First-principles data

Q: What does r2SCAN+rVV10 give for the 2D heterostructure ZrSe2/PdSe2?
A: The interface dipole Δ is 0.052 eV.

Task: estimate the DFT (r2SCAN) result for ErIrGa [Pnma].
Answer: principal component of the electric field gradient at the iridium site 26.3 ×10²¹ V/m², EFG asymmetry parameter η at the Ir site 0.17, size of the Ir NMR quadrupolar coupling C_Q 520 MHz and highest-frequency Ir NQR line 261 MHz

Task: estimate the DFT (r2SCAN) result for Rh4IrZn [Pmmm].
Answer: principal component of the electric field gradient at the iridium site 0.83 ×10²¹ V/m², EFG asymmetry parameter η at the Ir site 0.50, size of the Ir NMR quadrupolar coupling C_Q 16.4 MHz and highest-frequency Ir NQR line 8.55 MHz

Q: What does r2SCAN with spin–orbit coupling give for holes in trigonal ordered Cd0.2Zn0.8S [P3m1, #156]?
A: The max. power factor/τ (Seebeck magnitude ≥ 100 μV/K, T = 600 K) is 7.3 ×10¹⁰ W/(m K² s).